First-principles data

We ran r2SCAN+rVV10 on the etch step (*O)SiF3 + HF(g) → *OH + SiF4(g) (HF breaking the last Si-O back bond; once the site has reacted with 1 HF) on α-quartz SiO2(0001) with 9.7 F per nm² (1.44 nm² cell) and found that its length of the new oxygen–hydrogen bond in the reaction product is 0.97 angstrom.